{"formula": "Ga3N2P", "sg": "Cmc21", "case": "on the lattice of Ga3AsN2", "xc": "HSE06 hybrid DFT", "mean nearest-neighbor separation [Å]": 2.055, "average P-site bond length (4 nearest neighbors) [Å]": 2.355}